Compound & Symmetry & Case & Theory & Remark & ΔE$_f$ [eV/atom] \\
\hline
scandium sesquitelluride & No. 70 & - & PET-OMAD-S (machine-learned potential) & - & -1.24 \\
Na$_3$WO$_4$ & No. 121 & - & LAK & doubtful: it includes the strain energy of another functional's geometry & -2.08 \\
NaLaTa$_2$O$_6$ & No. 225 & - & SCAN & - & -3.01 \\
PtNb$_2$S$_6$ & No. 12 & - & rev-vdW-DF2 & - & -1.00 \\
AgHg$_2$LaBi$_2$ & No. 164 & - & DFT (r2SCAN) & - & -0.31 \\
YMn3In9 & C2/m, monoclinic & - & DFT (r2SCAN) & doubtful & -0.09 \\
CoAsO4 & C2/m & - & r2SCAN+rVV10 & - & -1.34 \\
TiAg$_3$ & No. 225 & - & hybrid DFT (HSE06) & doubtful: it includes the strain energy of another functional's geometry & 0.21 \\
BeCd$_6$Te$_7$ & No. 146 & - & DFT (PBEsol) & - & -0.37 \\
TeAsI & No. 11 & - & RPA@r2SCAN & - & -0.19 \\
Hg2GeSiP4 & I-4 & - & hybrid DFT (HSE06) & - & -0.07 \\
Nb$_2$ZrSeTe$_5$ & No. 156 & - & r2SCAN+D3(BJ) & - & -0.72 \\
Mn$_4$Al & No. 87 & - & PET-OMat-S (machine-learned potential) & - & -0.14 \\
Ca$_4$AsS$_2$Cl & No. 139 & - & DFT (PBEsol) & - & -1.94 \\
Ge$_2$S$_2$TeSe & No. 26 & - & vdW-DF-C09 & doubtful: it includes the strain energy of another functional's geometry & -0.21 \\
C$_6$Cl$_2$N$_2$S$_4$ & No. 14 & - & rVV10 & - & 0.06 \\
V2MoCrN4 & P-6m2 & - & hybrid DFT (HSE06) & - & -0.64 \\
Co$_7$Al$_2$ & No. 164 & FM ordering & DFT (PBEsol) & - & -0.17 \\
PbBiTe$_3$ & No. 162 & - & r2SCAN+D3(BJ) & - & -0.11 \\
ZrTiAs$_2$Se$_2$ & No. 15 & - & DFT (r2SCAN) & - & -1.12 \\
MgHfYAg & No. 99 & - & DFT (PBEsol) & - & -0.06 \\
TiV2Ge2 & P4/mbm & - & TM & doubtful: it includes the strain energy of another functional's geometry & -0.53 \\
RuCo$_3$NiAg$_3$ & No. 1 & ordered P1 structure with 43% unlike-atom pairs & MACE-MPA-0 (machine-learned potential) & - & 0.33 \\
RbInBiH & No. 160 & - & PET-OMAD-S (machine-learned potential) & - & -0.23 \\